rock-salt PbSe (Fm-3m), interstitial C by DD-RSH-CAM => d_min(C–Se), q = +2 1.98 Å, d_min(C–Se), q = +1 1.80 Å, d_min(C–Se), q = 0 1.83 Å, d_min(C–Se), q = -2 1.91 Å